Computed values

PET-OMat-S (machine-learned potential) run on Ga2 Mn1 Ni1 Rh4 (P4/mmm), neutral Ni vacancy (VNi), relative to the pure elements, supercell of 32 atoms finished: E_f = 0.74 eV
r2SCAN+SOC run on La3 N1 P1 Sb1 (P2_1/m), (110) face, 11.5 Å thin film finished: ionization potential (IP) = 3.53 eV
HSE06 hybrid DFT run on ordered Zr0.5Ti1.5N (Amm2) finished: calculated E_gap = 0.00 eV
DFT (PBEsol) run on Hf3Ru2Ni (P4/mmm), (110) surface, 6.8 Å film finished: electron work function = 4.30 eV
r2SCAN+D3(BJ) run on Se4 Sn1 Zr1 (Pmn2_1), substitutional Ti impurity at the Zr site (TiZr), 1/4 substitution finished: energy of substitution = 0.92 eV
DFT (PBEsol) run on La3Pt3Ge (P-1) finished: a-axis lattice constant = 4.241 Å, b-axis lattice constant = 5.868 Å, c-axis lattice parameter = 14.09 Å
r2SCAN+rVV10 run on W3MoS2Se6 (Cm), Nb substituting for W (next to 6 Se), 1 in 6 (remark: doubtful) finished: M_tot per cell = 0.167 μ_B, maximum site-projected spin moment = 0.059 μ_B
PET-OMat-S (machine-learned potential) run on Bi2 Hf3 Zn1 Zr3 (P31m), neutral Bi on the Zr site (BiZr), relative to the pure elements, supercell of 27 atoms finished: E_f = 1.85 eV
DFT (PBEsol) run on tetragonal Be12Ti, substitutional Hf impurity at the Ti site (HfTi), 1/4 substitution finished: density of states within about 0.4 eV of the Fermi energy = 0.197 states/eV per atom
HSE06 hybrid DFT run on Ag1 Co5 Ti4 (P4/mmm), (110) face, 6.3 Å thin film finished: calculated E_gap = 0.00 eV
DD-r2SCANH run on Al2 Ca1 O4 (P2_1/m) finished: calculated widest DOS gap near the Fermi level EF = 8.728 eV, calculated gap between the highest occupied and lowest unoccupied levels = 8.728 eV
DFT-LDA run on MgSc2Fe (P4/mmm), (110) surface, 11.0 Å film finished: electron work function = 3.88 eV
DFT (PBEsol) run on As1 O8 V1 Y2 (I-4) finished: transverse acoustic velocity vT in polycrystalline form = 3.582 km s⁻¹, Debye temperature (elastic) = 527.2 K
HSE06+D3 run on Hf1 S5 Se3 Sn3 (Pm), two-dimensional (2D) nanosheet, 1-layer-thick film finished: cleavage energy Ecl = 0.20 J m-2
DFT (PBEsol) run on Co1 La2 Pt6 Rh3 (C2/m) (remark: not the ground state) finished: bulk elastic modulus = 192 GPa
vdW-DF3-opt1 run on CuBiS2 (Fdd2), (100) surface, 3.8 Å film (remark: doubtful: it includes the strain energy of another functional's geometry) finished: E_surf = 0.29 J m-2
DFT (PBEsol) run on Al2 Ga1 Hf3 Ni1 Pd2 (Amm2) finished: density of states within about 0.2 eV of the Fermi energy = 0.343 states/eV per atom, G_VRH = 73.44 GPa, Young's modulus (Voigt–Reuss–Hill average) = 190.7 GPa, VRH Poisson's ratio = 0.298, polycrystalline longitudinal sound velocity = 4.931 km s⁻¹, transverse acoustic velocity vT in polycrystalline form = 2.645 km s⁻¹
DFT (PBEsol) run on S2 Se1 Sr6 Te3 (C2) (remark: doubtful) finished: electron effective mass = 0.37 m₀
r2SCAN meta-GGA run on Li2 Na2 O1 S3 Zr1 (Cm) finished: harmonic mean of the directional hole effective masses = 0.805 m₀
rev-vdW-DF2 run on Cl6 Pb2 Pd1 (P2_1/c), (001) face, 16.1 Å thin film (remark: doubtful: it includes the strain energy of another functional's geometry) finished: E_surf = 0.27 J m-2
r2SCAN meta-GGA run on Cu1 In1 Sn1 (R-3m), (11-20) face, 4.5 Å thin film (remark: doubtful) finished: density of states within about 0.2 eV of the Fermi energy = 0.404 states/eV per atom
DFT-LDA run on As1 Mn1 O1 Sc1 (P4/nmm), substitutional Hf impurity at the Sc site (HfSc), 1/8 substitution finished: density of states within about 0.4 eV of the Fermi energy = 0.413 states/eV per atom, spin polarization P close to the Fermi level = -10.44 %, maximum site-projected spin moment = 1.567 μ_B
DFT (PBEsol) run on cristobalite-type GeO2 (P4_12_12), substitutional P impurity at the O site (PO), 1/16 substitution finished: energy of substitution = 4.35 eV
r2SCAN meta-GGA run on Ag1 Ni1 Pt2 (P4/mmm), (110) face, 5.8 Å thin film finished: density of states within about 0.2 eV of the Fermi energy = 0.990 states/eV per atom, spin polarization P close to the Fermi level = -48.08 %, maximum site-projected spin moment = 1.180 μ_B
DFT (PBEsol) run on Cu4 La1 Pt1 (P-6m2), substitutional Ni impurity at the Pt site (NiPt), 1/6 substitution finished: density of states within about 0.4 eV of the Fermi energy = 0.477 states/eV per atom
r2SCAN meta-GGA run on Al4 Ba1 Zn3 (P4/mmm), substitutional Ga impurity at the Al site (GaAl), 1/16 substitution finished: energy of substitution = -0.10 eV
r2SCAN meta-GGA run on Cl3 H4 K1 Mn1 O2 (P-1), neutral interstitial O (O(i)), calculated in a cell of 44 atoms finished: M_tot per cell = 20 μ_B, maximum site-projected spin moment = 4.412 μ_B
HSE06 hybrid DFT run on Br1 Cl5 Rb2 Sn1 (I4mm) finished: average volume per atom = 31.6 Å^3/atom
DFT (PBEsol) run on Al4 Cu1 Pt1 (C2/m), (001) face, 14.1 Å thin film finished: electron work function = 4.53 eV
SevenNet-l3i5 (machine-learned potential) run on hexagonal Ti3Sn, substitutional Nb impurity at the Sn site (NbSn), 1/6 substitution finished: energy of substitution = 1.59 eV
DFT-LDA run on Al1 Ga1 S3 (Pnma) (remark: doubtful: it includes the strain energy of another functional's geometry) finished: formation energy per atom = -1.04 eV per atom
HSE06 hybrid DFT run on Na3Ba3AsSb2, (10-10) film, about 7 Å thick (on the ordered crystal's own axes), with Ca for the outermost Ba finished: ionization potential (IP) = 3.80 eV